First-principles data

orthorhombic SrNiC$_2$ in No. 38; r²SCAN + spin-orbit coupling (remark: The undoped crystal's own electrons and holes change the coefficient by 10 μV/K or more up to 10¹⁹ per cm³ at 300 K, up to 10²⁰ at 600 K and up to 10²¹ at 900 K, and the second set's often at heavier doping and lower temperature too. Those values, of which some even have their sign reversed, hang on the gap, and on giving electrons and holes the same relaxation time. r2SCAN usually makes a gap too narrow. HSE06 gives these bands a gap of 0.51 eV); undoped Seebeck coefficient with scattering by density of states (300 K) 60 μV/K; undoped Seebeck coefficient with scattering by density of states (600 K) -1 μV/K; undoped Seebeck coefficient with scattering by density of states (900 K) -34 μV/K
monoclinic AgTeSe$_3$ in No. 12; r²SCAN + spin-orbit coupling (remark: The undoped crystal's own electrons and holes change the coefficient by 10 μV/K or more up to 10²⁰ per cm³ at 300 K, up to 10²⁰ at 600 K and up to 10²¹ at 900 K, and the second set's often at heavier doping and lower temperature too. Those values, of which some even have their sign reversed, hang on the overlap, and on giving electrons and holes the same relaxation time. r2SCAN can close a real gap. HSE06 gives these bands a gap of 0.16 eV); undoped Seebeck coefficient with scattering by density of states (300 K) -75 μV/K; undoped Seebeck coefficient with scattering by density of states (600 K) -61 μV/K; undoped Seebeck coefficient with scattering by density of states (900 K) -40 μV/K